Simulation summary

## KAgYBr6 (C2)
r2SCAN+rVV10 results
DOS effective mass m_d* of the conduction band: 6.2 m_e
effective density of states in the conduction band at 300 K: 3.9e+20 per cm³
energy distance to the next-lowest conduction band with the same spin orientation: 3.71 eV
m_h*: 7.3 m_e
valence band DOS mass: 8.5 m_e
effective DOS N_v (T = 300 K): 6.2e+20 per cm³

## orthorhombic Rb2GaB5O10·4H2O (C2221, No. 20)
r2SCAN meta-GGA results
average Bader volume per Rb atom: 26.1 Å³
average Bader volume per Ga atom: 8.8 Å³
average Bader volume per H atom: 2.0 Å³
average Bader volume per B atom: 1.6 Å³
average Bader volume per O atom: 18.1 Å³

## AcH2F6 (C2/m)
HSE06 hybrid DFT results
largest absolute integrated magnetization in any F atomic sphere: 0.49 μB

## monoclinic Cs4Pb3PuBr12 (C2/m, No. 12)
r2SCAN+U results
Pb 6s PDOS at E_F (states/eV/Pb atom): 0.001
Pb 6p PDOS at E_F (states/eV/Pb atom): 0.37
Pu 6d PDOS at E_F (states/eV/Pu atom): 0.015
Pu 5f PDOS at E_F (states/eV/Pu atom): 2.65
Br 4p PDOS at E_F (states/eV/Br atom): 0.012